Simulation summary

r2SCAN+rVV10 gives Ag(111) on KBr(001) (rock salt structure) (remark: this method failed a lab check: a work of adhesion's change between two substrates) an interface separation energy of 0.38 J/m², a work of adhesion (capped at twice the metal surface energy) of 0.38 J/m² and a Young–Dupré contact angle of 134 °.
r2SCAN+rVV10 predicts that AgLaOS(001) covered by Zr3Te(100) has a shortest nearest-neighbour distance across the interface of 2.63 Å and an interface dipole of -1.03 eV.
r2SCAN+rVV10 predicts that Pnma SrHfO3(010) on Fm-3m Ir(100) (remark: this method missed its lab check) has a bulk static εzz of the film material (z along the film normal) of 29.0 and a bulk high-frequency dielectric constant of the film material along the film normal of 4.09.
r2SCAN+rVV10 with HSE06 band edges predicts that Fm-3m Ni(111) on R-3c Ga2O3(0001) (remark: this method failed a lab check: a barrier's change between two metals on one substrate) has an n-type SBH of 1.62 eV and a p-type SBH of 3.01 eV. When Ni on Ga2O3 (β) is measured, the Schottky barrier for electrons is 1.1 eV (298 K, Ni/Au contact, ideality factor 1.08).
a dielectric-dependent hybrid+SOC gives a β-(AlxGa1−x)2O3 (x = 0.75)/β-(AlxGa1−x)2O3 (x = 0.25) heterostructure (substrate: β-Al0.5Ga1.5O3(−201)) (remark: this method failed a lab check: barrier for holes) a valence band lineup (β-Al1.5Ga0.5O3 measured from β-Al0.5Ga1.5O3) of -0.351 eV.
r2SCAN with HSE06 band edges predicts that Hf2Pd on a ZnSe(001) substrate (remark: this method failed its lab check) has an n-type SBH of 1.17 eV and a p-type SBH of 1.12 eV.
HSE06+SOC gives ZnS0.125Te0.875/GaSb on GaSb(110) (remark: this method failed a lab check: barrier for electrons) a conduction band lineup (GaSb measured from ZnS0.125Te0.875) of -0.312 eV.
r2SCAN+rVV10 with HSE06 band edges predicts that Pm-3m RbCaF3(100) on P-3m1 PtS2(0001) has a valence band lineup (RbCaF3 measured from PtS2) of -2.30 eV and a conduction band lineup (RbCaF3 measured from PtS2) of 5.21 eV.